First-principles data

HBO2 (Pna2_1, orthorhombic) by TASK => calculated E_g,dir^TASK − E_g,fund^TASK 0.05 eV
MgZnO2 (Pmc2_1, orthorhombic), temperature: 300 by DFT-r2SCAN => phonon thermal conductivity along the c axis at 300 K from r2SCAN Boltzmann transport calculations 32.61 W/(m·K)
Cs3Ag (Cmcm, orthorhombic) by DFT-r2SCAN => D_calc 2.47 g/cm3, decomposition energy (negative if stable) 32 meV atom⁻¹, crystal binding energy relative to isolated atoms 1.20 eV per atom, DOS(E_F) 0.60 per eV per atom
Be2Ga2O5 (Ima2, orthorhombic) by the RPA on the bulk modulus (on r2SCAN's orbitals) => RPA bulk modulus 198 GPa
Sc2ON (P4/nmm, tetragonal) by DFT-r2SCAN => formation energy from the elements -2.73 eV per atom
PtHfO4 (Cmmm) by DFT-HSE06 => calculated E_g (direct) 2.22 eV
Ta2Nb2V7Ge (P-3m1) by DFT-r2SCAN => D_calc 9.02 g/cm3, decomposition energy (negative if stable) 36 meV atom⁻¹, crystal binding energy relative to isolated atoms 5.63 eV per atom, DOS(E_F) 0.88 per eV per atom
Ac4Mg3Cd5Al8 (P-4m2, tetragonal), spin-orbit: if heavy by Ziman's formula (on r2SCAN's electron-phonon coupling, with PBEsol's spin-orbit correction) => temperature coefficient of the phonon-limited resistivity at 300 K (r2SCAN, with any spin-orbit correction) 0.365 % per K